formula & symmetry & method & volume [Å³/atom] \\
\hline
Na$_{3}$AsS$_{4}$ & Pmn2$_{1}$ & PET-MAD-S 1.6 (machine-learned potential) & 27.0 \\